Simulation summary

| crystal | system | theory | theoretical bandgap [eV] |
|---|---|---|---|
| gamma-LiAlO2 | (001) face, slab thickness = 4.7 Å | HSE06@PBE | 5.12 |